optPBE-vdW gives Co2NiAl2 [R3m] a computed energy band gap of 0.00 eV.
HLE17 predicts that F6H3KNa2 [C2/m] has a CBM effective mass of 0.69 m_0.
r2SCAN+D3(BJ)+SOC predicts that Cu3AuAg8 [C2/m] (remark: doubtful: the cell and its end members may not have kept one structure) has a mixing enthalpy with respect to Immm AuAg2 and Immm CuAg2 of 21.69 meV/atom.
LDA gives IrCd2 [Fm-3m] (on the lattice of IrIn2) a lowest Γ-point phonon frequency excluding acoustic modes (imaginary reported as negative) of 136.3 cm-1.
vdW-DF3-opt2 predicts that the potassium aluminum silicide KAlSi [P63/mmc] has a computed lowest direct bandgap of 0.827 eV.
r2SCAN predicts that Br2ClLi3 [Imm2] has a one-third of the trace of the high-frequency dielectric tensor of 2.580 and an isotropically averaged refractive index n(λ → ∞) of 1.606.
SevenNet-l3i5 (machine-learned potential) gives ordered Cd2PdGa0.5Al0.5 [P-6m2] (remark: without LO-TO splitting) a highest-frequency Γ mode without LO–TO splitting of 296 cm-1.
r2SCAN predicts that the cesium thallium hafnium fluoride CsTlHfF6 [P312] has a density ρ of 4.913 g cm⁻³, a mean nearest-neighbor separation of 2.206 Å and an a of 6.631 Å.
N12 gives ordered Ge0.625Sn0.375 [R3m] an atomic volume of 27.4 Å³/atom.
r2SCAN+D4 predicts that 9R-BaO3Si (ε = -4.5% along [1-100], all other strain components zero) has a computed energy band gap of 5.02 eV.
PET-OMAD-S (machine-learned potential) gives AuCa2CuSn2Zn4 [Amm2] a GH of 18.99 GPa, a VRH-averaged elastic modulus E of 51.83 GPa, a highest phonon frequency at q = 0 for the cell used in the calculation of 226.7 cm-1, a mixing enthalpy with respect to I4mm CaAuZn2Sn and I4mm CaCuZn2Sn of -2.267 meV/atom, a Poisson's ratio (Voigt–Reuss–Hill average) of 0.365 and a longitudinal sound velocity vl (polycrystalline) of 3.588 km s⁻¹.
PBEsol predicts that BBa2O6Ru [Fm-3m] (remark: not the ground state; doubtful) has an atomic volume of 11.1 Å³/atom.
PET-MAD-S 1.6 (machine-learned potential) predicts that the tin zirconium chloride SnZrCl6 [R-3] (+0.8% [0001] uniaxial strain) has an atomic volume of 28.1 Å³/atom.
mBEEF gives intermetallic MoIr2Zn [Cmmm] a mean density of states in a window of roughly ±0.4 eV centred on EF of 0.499 states/eV per atom.
PBEsol gives BrCaO [C2/m] a GH of 7.00 GPa, a VRH-averaged elastic modulus E of 17.97 GPa, a Poisson's ratio (Voigt–Reuss–Hill average) of 0.284, a longitudinal sound velocity vl (polycrystalline) of 2.602 km s⁻¹ and a polycrystalline shear wave velocity of 1.430 km s⁻¹.
PBEsol on HSE06 bands + spin-orbit coupling predicts that ordered GeSe0.5Te0.5 [R3m] (+1% (0001) biaxial strain) has an orientation-averaged electron mobility at room temperature of 231.4 cm²/(V s), a mean μe in the strained plane at room temperature of 205.1 cm²/(V s), a mobility of electrons along the normal to the strained plane at room temperature of 284.2 cm²/(V s), a direction-averaged hole drift mobility at room temperature of 150.0 cm²/(V s), a mean μp within the strained plane at room temperature of 179.8 cm²/(V s) and a μh (300 K, perpendicular to the strained plane) of 90.44 cm²/(V s).